Fe2Pd3Au in P4/mmm, (110)-oriented surface, t_film = 7.7 Å / HSE (remark: doubtful) / degree of spin polarisation around EF -11.86 %
Fr2CuF5 in P4/mmm, neutral F vacancy (5-fold site), 32-atom cell / r²SCAN (remark: doubtful) / degree of spin polarisation around EF -57.45 % / net spin magnetisation per cell 7 Bohr magnetons
MnAu5In in P4/mmm, neutral V_In, 28-atom simulation cell / r²SCAN (remark: doubtful) / degree of spin polarisation around EF -10.10 %
MnO in P-62m / GGA-PBEsol (remark: doubtful) / degree of spin polarisation around EF 62.87 %
Mn3Fe8Si5 in Pm-3m / TM / degree of spin polarisation around EF 91.59 % / maximum local spin moment 2.555 Bohr magnetons
WCr3 in Fm-3m, neutral W_Cr (next to 8 Cr), 32-atom simulation cell / GGA-PBEsol / degree of spin polarisation around EF -1.09 % / maximum local spin moment 0.209 Bohr magnetons
LaY2Fe4Ni5 in C2 / GGA-PBEsol / degree of spin polarisation around EF -46.29 % / maximum local spin moment 2.195 Bohr magnetons / mixing energy relative to LaY2Ni9 and LaY2Fe9 in the R-3m structure 31.59 meV/atom
Nb3MnSe6 in P6322, Ti_Nb (site 2 of 2), sublattice concentration 1/12 / HSE (remark: doubtful: the average over energy may be far from the value at the Fermi level itself, and can even change the other way) / degree of spin polarisation around EF 52.46 %
TaCo2Al in Fm-3m, Cd_Al, sublattice concentration 1/8 / GGA-PBEsol (remark: doubtful) / degree of spin polarisation around EF 6.75 %
Fe5Co3Pt2 in P4/mmm, (110)-oriented surface, t_film = 7.7 Å / GGA-PBEsol (remark: doubtful) / degree of spin polarisation around EF -47.35 %
FeCoNi4 in Pmm2, (110)-oriented surface, t_film = 6.0 Å / SOGGA (remark: doubtful) / degree of spin polarisation around EF -70.20 %
MnFe3CoNi in P4mm, (110) surface, 3.5 Å film / r²SCAN (remark: doubtful) / degree of spin polarisation around EF -66.72 %